At the hybrid DFT (HSE06) level, the (010) surface of WMoO6 (Amm2) (ending in half a plane of O over WMoO2, from the bulk band edges) shows an ionization energy of 8.75 eV.
According to DFT (r2SCAN), the Si_Hf–Ti_Hf complex in monoclinic HfO2 (remark: some electrons of Si_Hf–Ti_Hf(-3) may be the host's own) has a transition level above valence band (-2/-3) of 4.44 eV.
According to DFT (r2SCAN), CdZn4S5 (10-10) (P3m1) (Zn5S5-terminated, with Cd2Zn3S5 beneath, from the bulk band edges) has an electron affinity of 4.15 eV.
At the r2SCAN+rVV10 level, the (010) surface of C10H12CuN4O4 (P21/c) (ending in H over C, H, C, H, C and N, from the bulk band edges) shows an ionization energy of 4.70 eV.
According to r2SCAN with HSE06 band edges, the Fe_i defect in beta-Ga2O3 (C2/m) (remark: further charges may be stable) has a transition level above valence band (+4/+3) of 0.70 eV, a transition level below conduction band (+4/+3) of 3.48 eV, a transition level above valence band (+3/+2) of 2.04 eV, a transition level below conduction band (+3/+2) of 2.14 eV, a transition level above valence band (+2/+1) of 3.10 eV and a transition level below conduction band (+2/+1) of 1.07 eV.
According to DFT (r2SCAN), C14 MgCo2 (10-11) (P6_3/mmc) (MgCo-terminated, with Mg beneath) has a work function of 3.63 eV.
At the DFT (r2SCAN) level, a dilute V impurity in ZrBe2 (P6/mmm) (remark: it replaces Zr; Another defect let the crystal relax to a form that is 5 meV per atom lower, so the crystal may be unstable, though in a metal so small a gain may come from the sampling of k-points; with a chemical potential of 0.0 eV for the replaced atom) shows a heat of solution from its element of 0.93 eV.
At the hybrid DFT (HSE06) level, BaP8 (010) (P-1) (P-terminated, with BaP2 beneath, from the bulk band edges) shows an electron affinity of 3.31 eV.
According to DFT (r2SCAN), the (100) surface of PdSn (Pnma) (ending in Sn over Pd) has a tensile surface stress averaged over directions of 2.0 N/m.
According to r2SCAN+rVV10, Sc3SeBr7 (P3m1) has a calculated layer band gap of 2.86 eV.
According to r2SCAN+rVV10, the (201) surface of Ba2TiAs3 (Cmcm) (ending in Ba over As) has a tensile surface stress averaged over directions of 0.7 N/m.
At the DFT (r2SCAN) level, diffusion of interstitial Na in Al2O3 (R-3c) (corundum, +1 charge state) shows a migration barrier (within the (0 0 1) plane) of 2.71 eV and a upper bound on the migration barrier (in all three dimensions) of 4.26 eV.
At the DD-RSH-CAM level, the V_Cu defect in LaCuOSe (P4/nmm) shows a transition level above valence band (0/-1) of 0.04 eV and a transition level below conduction band (0/-1) of 3.26 eV.
At the hybrid DFT (HSE06) level, the (10-1) surface of InSb3S6 (P21/m) (ending in S (out of SbS) over In and S, from the bulk band edges) shows an ionization energy of 6.32 eV.
At the DFT (r2SCAN) level, LuPt2Si2 (100) (P4/nmm) (LuPt2Si2-terminated, with LuPt2Si2 beneath) shows a surface energy of 1.43 J/m2.
At the DFT (r2SCAN) level, MgGaF5 (001) (C222_1) (terminated by half a layer of F, with F beneath) shows a filled surface states above valence top of 1.53 eV and a tensile surface stress averaged over directions of -0.8 N/m.